First-principles data

- tetragonal Ca6AgAuIn4 (space group I4/mmm, no. 139): r2SCAN meta-GGA DOS near EF (about ±0.4 eV) 0.493 states/eV per atom, largest normal-mode wavenumber at the simulation cell's Brillouin-zone center 196.9 cm^-1, formation energy referenced to the P4/mmm phases of Ca3AgIn2 and Ca3AuIn2 0.676 meV per atom
- orthorhombic Sc2Ti2SiGe (space group Imma, no. 74): HSE06 hybrid DFT calculated Eg 0.00 eV
- monoclinic BaSrMgB2S6 (space group Cm, no. 8), +1% biaxial strain parallel to (100): DFT (PBEsol) calculated Eg 1.54 eV
- trigonal GeIn4STe6 (space group P-3m1, no. 164), in the GeSc4STe6 lattice: HISS+SOC calculated Eg 0.00 eV
- tetragonal MnZnSi (space group P4/nmm, no. 129): HSE06 hybrid DFT (remark: not the ground state; doubtful: the cell isn't fully relaxed) heat of formation 0.03 eV per atom
- monoclinic Hf2Zr4B3C (space group C2, no. 5): TM DOS near EF (about ±0.2 eV) 0.562 states/eV per atom
- cubic PtCd2 (space group Fm-3m, no. 225): SCAN heat of formation -0.31 eV per atom
- tetragonal YHfNb2Ge2 (space group P4mm, no. 99): HSEsol calculated Eg 0.00 eV
- orthorhombic CuZn2Ge (space group Pmm2, no. 25): DFT (PBEsol) heat of formation 0.11 eV per atom
- monoclinic Th3Te3H3IBr2 (space group Cm, no. 8), in the Th3Se3H3IBr2 lattice: r2SCAN+D3(BJ) mean nearest-neighbour distance 2.701 Å, ⟨d⟩ from the Te site to its 6 NNs 3.116 Å
- monoclinic Li2MgTiSe4 (space group P2/m, no. 10), in the Li2MgZrSe4 lattice: SCAN0 calculated Eg 1.85 eV
- orthorhombic NaSnBr3 (sodium tin bromide) (space group Cmc21, no. 36), +0.5% biaxial strain parallel to (010): rVV10 (remark: without LO-TO splitting) maximum zone-center phonon frequency (no LO-TO splitting) 179 cm^-1
- LiRbNa2S2 (space group P4mm): r2SCAN meta-GGA reciprocal of the direction-averaged inverse hole effective mass 1.031 mₑ
- rhombohedral NiCo3GeSi3 (space group R3, no. 146): r2SCAN meta-GGA DOS near EF (about ±0.2 eV) 0.382 states/eV per atom
- monoclinic InAlSe2Te (space group Cm, no. 8), -1.6% biaxial strain parallel to (001): r2SCAN+rVV10 DOS near EF (about ±0.2 eV) 0.071 states/eV per atom, ΔE vs. the undeformed cell 5.398 meV per atom, avg. in-plane stress (+ = tension) -2.103 GPa
- tetragonal Ga8Sb5As3 (space group I-4m2, no. 119): PET-MAD-S 1.6+D3(BJ) (machine-learned potential) formation energy referenced to the F-43m phases of GaAs and GaSb 25.16 meV per atom